First-principles data

With DFT-r2SCAN, we obtain for interstitial O in HfZrO4 [Pc] (net spin 0 μB at charge +2 and 1 μB at charge +1, in a metastable form at charge +1) (remark: one charge is never the lowest (negative U); the carrier changes its orbital on the way; from an extrapolated curve; such barriers missed their lab check, and real ones can be far lower) a classical electron-capture energy barrier from the crossing of the configuration-coordinate curves, initial charge +2 of 0.06 eV and an electron capture barrier from Marcus theory (initial charge state +2) of 0.00 eV. With DD-r2SCAN, we obtain for the Cl_{C}-Hᵢ associate in 4H-SiC [P6₃mc] (at a hexagonal (h) C lattice site, total spin moment 0 μB in the 0 charge state and 1 μB in the -1 charge state) (remark: a lower electronic state was found; the carrier changes its orbital on the way; depends on the cell's size; from an extrapolated curve; such barriers missed their lab check, and real ones can be far lower) a classical electron-capture energy barrier from the crossing of the configuration-coordinate curves, initial charge 0 of 0.02 eV. With HISS, we obtain for the N_{O}-V_{O} associate in baddeleyite-type HfO₂ (O sites with 3 Hf ligands, mean bond length 2.08 Å, and 3 Hf ligands, mean bond length 2.08 Å, net spin moment 1 μB when the charge is +2 and 0 μB when it is +1, metastable geometry at charge +1) (remark: one charge is never the lowest (negative U); such barriers missed their lab check, and real ones can be far lower) a classical electron-capture energy barrier from the crossing of the configuration-coordinate curves, initial charge +2 of 1.60 eV and an electron capture barrier from Marcus theory (initial charge state +2) of 1.44 eV. Calculations on the Hf_{Al}-Hᵢ associate in sapphire (Al₂O₃) (M_tot = 0 μ_B at q = 0, M_tot = 1 μ_B at q = -1) with DFT-r2SCAN (remark: such barriers missed their lab check, and real ones can be far lower) yield a classical electron-capture energy barrier from the crossing of the configuration-coordinate curves, initial charge 0 of 0.12 eV. With DFT-r2SCAN, we obtain for the point defect Ru_{In} in bixbyite In₂O₃ [Ia3̄] (In site surrounded by 6 O atoms averaging 2.18 Å away, m_tot(q = +2) = 3 μB, m_tot(q = +1) = 2 μB) (remark: from an extrapolated curve; such barriers missed their lab check, and real ones can be far lower) a classical electron-capture energy barrier from the crossing of the configuration-coordinate curves, initial charge +2 of 0.00 eV. Calculations on the point defect N_{O} in anatase TiO₂ (M_tot = 0 μ_B at q = +7, M_tot = 1 μ_B at q = +6) with DFT-r2SCAN (remark: it has rearranged away from the named sites; the same atoms are lower as another defect; one charge is never the lowest (negative U); an unsure charge correction; the carrier changes its orbital on the way; from an extrapolated curve; such barriers missed their lab check, and real ones can be far lower) yield a classical electron-capture energy barrier from the crossing of the configuration-coordinate curves, initial charge +7 of 0.02 eV and an electron capture barrier from Marcus theory (initial charge state +7) of 0.01 eV. With HISS, we obtain for the Al_{Zn}-V_{Zn} associate in InGaZnO₄ [P2/m] (no cation disorder, net spin moment per supercell 1 μB in charge state 0 and 0 μB in charge state -1) (remark: one charge is never the lowest (negative U); the carrier changes its orbital on the way; such barriers missed their lab check, and real ones can be far lower) a classical electron-capture energy barrier from the crossing of the configuration-coordinate curves, initial charge 0 of 0.18 eV, an electron capture barrier from Marcus theory (initial charge state 0) of 0.27 eV and a Marcus activation energy for hole capture by the defect in charge state -1 of 0.00 eV. With DFT-HSE06, we obtain for Mo on Ga's site in beta-Ga2O3 [C2/m] (on the Ga site with 6 O neighbours at a mean 2.00 Å, net spin 0 μB at charge +3 and 1 μB at charge +2, in a metastable form at charge +3) (remark: from an extrapolated curve; such barriers missed their lab check, and real ones can be far lower) a classical electron-capture energy barrier from the crossing of the configuration-coordinate curves, initial charge +3 of 0.89 eV. With DD-r2SCAN, we obtain for the Al_{Si}-Cᵢ associate in diamond cubic Si [Fd3̄m] (total magnetic moment 1 μB for q = 0 and 0 μB for q = -1, metastable configuration at q = -1) (remark: such barriers missed their lab check, and real ones can be far lower) a classical electron-capture energy barrier from the crossing of the configuration-coordinate curves, initial charge 0 of 0.07 eV, an electron capture barrier from Marcus theory (initial charge state 0) of 0.06 eV and a Marcus activation energy for hole capture by the defect in charge state -1 of 1.81 eV. With HISS, we obtain for the Mg_{Ga}-V_{Ga} associate in wurtzite GaN (total magnetic moment 0 μB for q = 0 and 1 μB for q = -1, metastable configuration at q = -1) (remark: from an extrapolated curve; such barriers missed their lab check, and real ones can be far lower) an Eb,p (classical, CC diagram, q = -1 before capture) of 0.30 eV.